First-principles data

compound; case; theory; remark; O 1s XPS binding energy shift (initial-state approximation) referenced to the mean of all O sites in the defect-free film [eV]; initial-state O 1s core-level binding energy shift relative to the same atom in the defect-free structure [eV]
amorphous InGaZnO4 (cooled at 270 K/ps); "O atom (bonded to 2 Ga and 1 Zn; 3.00 Å from the defect) at an O vacancy (charge +2; the missing O was bonded to 1 In, 1 Ga and 1 Zn; nearest metals Zn at 2.1 Å, In at 2.5 Å, Ga at 3.0 Å, Ga at 3.1 Å and Ga at 3.5 Å)"; r2SCAN meta-GGA; "not checked against measurements; a learned potential made the glass; without the cell's charged background, about 0.2 eV higher per unit of positive charge; with the core hole its sign may differ"; 0.48; 0.74